r2SCAN on HSE06 geometries gives Fe(i) in monoclinic hafnium(IV) oxide (charge +3, spin 3/2, about Ci symmetry, nucleus: Hf with 7 O at 2.04 to 2.29 Å, 3.8 Å from the atom with the most spin, mean of 2 alike) (remark: hardly checked against measurements for such a metal; the isotropic part lacks core polarization) a ¹⁷⁷Hf Fermi contact hyperfine interaction of 1.23 MHz and a ¹⁷⁷Hf dipolar HFC A_dip (A∥ = A_iso + 2A_dip) of 0.18 MHz.